When positive charge carriers (holes) in rhombohedral SSeZn2 [R3m, no. 160] is calculated with r2SCAN with spin–orbit coupling, the Seebeck coefficient (1e+18 cm⁻³ doping, 300 K) is 432 μV K⁻¹, the Seebeck coefficient (1e+19 cm⁻³ doping, 300 K) is 244 μV K⁻¹, the Seebeck coefficient (1e+20 cm⁻³ doping, 300 K) is 114 μV K⁻¹ and the Seebeck coefficient (1e+21 cm⁻³ doping, 300 K) is 45 μV K⁻¹.